MgPt₄Ga₂Al (R3̄m) was studied in DFT-r2SCAN, where its free-carrier plasma energy without interband screening equals 6.42 eV, its lowest bare plasma energy over all polarisations equals 5.20 eV, its position of the lowest plasmon resonance equals 18.91 eV, its −ε1/ε2 at 633 nm equals 0.63, its solar absorptance αs (opaque) equals 31 % and its T_vis of a 10 nm film equals 35 %.

Within DFT-r2SCAN, SrCu₅As₃ (Cmcm) is found to have a free-carrier plasma energy without interband screening of 3.47 eV, a lowest bare plasma energy over all polarisations of 2.25 eV, a position of the lowest plasmon resonance of 15.45 eV, a solar absorptance αs (opaque) of 52 %, a T_vis of a 10 nm film of 36 % and an energy width ΔE of the hyperbolic window of 0.00 eV.

Within DFT-r2SCAN, Ti2NbIn (Cmcm) is found to have a free-carrier plasma energy without interband screening of 2.82 eV, a lowest bare plasma energy over all polarisations of 2.71 eV, a position of the lowest plasmon resonance of 16.37 eV, a solar absorptance αs (opaque) of 42 %, a T_vis of a 10 nm film of 21 % and an energy width ΔE of the hyperbolic window of 0.00 eV.

Within DFT-r2SCAN, Y₆NiAl₂ (P6̄2m) is found to have a free-carrier plasma energy without interband screening of 2.60 eV, a lowest bare plasma energy over all polarisations of 1.50 eV, a position of the lowest plasmon resonance of 12.97 eV, a solar absorptance αs (opaque) of 48 %, a T_vis of a 10 nm film of 30 % and an energy width ΔE of the hyperbolic window of 0.00 eV.

Ti6CBi (R-3m) was studied in DFT-r2SCAN, where its free-carrier plasma energy without interband screening equals 2.48 eV, its lowest bare plasma energy over all polarisations equals 2.17 eV, its position of the lowest plasmon resonance equals 16.77 eV, its solar absorptance αs (opaque) equals 45 %, its T_vis of a 10 nm film equals 18 % and its energy width ΔE of the hyperbolic window equals 0.00 eV.

Within DFT-r2SCAN, Y₃Ge₅ (P6̄2c) is found to have a free-carrier plasma energy without interband screening of 3.28 eV, a lowest bare plasma energy over all polarisations of 2.72 eV, a position of the lowest plasmon resonance of 15.47 eV, a solar absorptance αs (opaque) of 43 %, a T_vis of a 10 nm film of 16 % and an energy width ΔE of the hyperbolic window of 0.00 eV.

Within DFT-r2SCAN, Zr4PdSn (P4/mcc) is found to have a free-carrier plasma energy without interband screening of 2.82 eV, a lowest bare plasma energy over all polarisations of 2.19 eV, a position of the lowest plasmon resonance of 15.18 eV, a −ε1/ε2 at 633 nm of 0.14, a solar absorptance αs (opaque) of 42 % and a T_vis of a 10 nm film of 27 %.

Ni₄Cu₃Ge (Pmma) was studied in DFT-r2SCAN, where its free-carrier plasma energy without interband screening equals 4.30 eV, its lowest bare plasma energy over all polarisations equals 4.11 eV, its position of the lowest plasmon resonance equals 15.22 eV, its −ε1/ε2 at 633 nm equals 0.49, its solar absorptance αs (opaque) equals 36 % and its T_vis of a 10 nm film equals 28 %.

Dy5Mg24 (I-43m) was studied in DFT-r2SCAN, where its free-carrier plasma energy without interband screening equals 2.71 eV, its position of the lowest plasmon resonance equals 11.28 eV, its −ε1/ε2 at 633 nm equals 1.0, its solar absorptance αs (opaque) equals 27 %, its T_vis of a 10 nm film equals 26 % and its interband ε2 averaged over 800–2500 nm equals 56.

Within DFT-r2SCAN, WBe₁₂ (I4/mmm) is found to have a free-carrier plasma energy without interband screening of 4.16 eV, a lowest bare plasma energy over all polarisations of 3.68 eV, a position of the lowest plasmon resonance of 20.61 eV, a −ε1/ε2 at 633 nm of 0.40, a solar absorptance αs (opaque) of 43 % and a T_vis of a 10 nm film of 37 %.

Nb10Mo (C2/m) was studied in DFT-r2SCAN, where its free-carrier plasma energy without interband screening equals 6.59 eV, its lowest bare plasma energy over all polarisations equals 6.40 eV, its position of the lowest plasmon resonance equals 10.76 eV, its −ε1/ε2 at 633 nm equals 0.17, its solar absorptance αs (opaque) equals 30 % and its T_vis of a 10 nm film equals 19 %.

Within DFT-r2SCAN, Y₂IrPtGa₄ (Amm2) is found to have a free-carrier plasma energy without interband screening of 4.36 eV, a lowest bare plasma energy over all polarisations of 3.74 eV, a position of the lowest plasmon resonance of 14.56 eV, a solar absorptance αs (opaque) of 45 %, a T_vis of a 10 nm film of 26 % and an energy width ΔE of the hyperbolic window of 0.00 eV.

Within DFT-r2SCAN, ZnAl (R3̄m) is found to have a free-carrier plasma energy without interband screening of 10.44 eV, a lowest bare plasma energy over all polarisations of 10.11 eV, a position of the lowest plasmon resonance of 14.29 eV, a −ε1/ε2 at 633 nm of 1.2, a solar absorptance αs (opaque) of 13 % and a T_vis of a 10 nm film of 8 %.

Within DFT-r2SCAN, CeTiGe (P4/nmm) is found to have a free-carrier plasma energy without interband screening of 2.47 eV, a position of the lowest plasmon resonance of 14.64 eV, a solar absorptance αs (opaque) of 52 %, a T_vis of a 10 nm film of 26 %, an energy width ΔE of the hyperbolic window of 0.00 eV and an interband ε2 averaged over 800–2500 nm of 21.

Within r²SCAN+rVV10, LaBiSb (Cmcm) is found to have a free-carrier plasma energy without interband screening of 4.99 eV, a lowest bare plasma energy over all polarisations of 2.82 eV, a position of the lowest plasmon resonance of 13.98 eV, a solar absorptance αs (opaque) of 44 %, a T_vis of a 10 nm film of 24 % and an energy width ΔE of the hyperbolic window of 0.00 eV.

YbPt2 (Fd-3m) was studied in DFT-r2SCAN, where its free-carrier plasma energy without interband screening equals 4.32 eV, its position of the lowest plasmon resonance equals 13.66 eV, its −ε1/ε2 at 633 nm equals 0.18, its solar absorptance αs (opaque) equals 37 %, its T_vis of a 10 nm film equals 28 % and its interband ε2 averaged over 800–2500 nm equals 43.